First-principles data

- CH3Cl on Si-terminated CoSi2(111): detailed balance with unit sticking on r²SCAN+rVV10//rev-vdW-DF2 (remark: the same calculation in rev-vdW-DF2 missed its lab check on binding energies) log10 of the desorption rate constant in s⁻¹ (200 °C) 11.6, log10 of the desorption rate constant in s⁻¹ (300 °C) 11.9, log10 of the desorption rate constant in s⁻¹ (400 °C) 12.1